Calculated properties

rhombohedral cadmium metastannate (R32, no. 155); GGA-PBE; volume: 13 Å³ per atom
Co2PtPd (Pmmm), +0.75% biaxial strain in the (001) plane; LDA; density of states within about 0.2 eV of the Fermi level: 1.236 states/eV per atom; mean Fermi velocity: 2.992 10⁵ m/s; spin polarisation near the Fermi level: -67.90 %; largest spin moment on one atom: 1.787 μB
cubic InO3W (Pm-3m, no. 221), started as Pm-3m; GGA-PBE; volume: 13 Å³ per atom
cubic CoOs (Pm-3m, no. 221); PW91; density of states within about 0.2 eV of the Fermi level: 1.613 states/eV per atom; mean Fermi velocity: 3.111 10⁵ m/s; spin polarisation near the Fermi level: -63.31 %; largest spin moment on one atom: 1.222 μB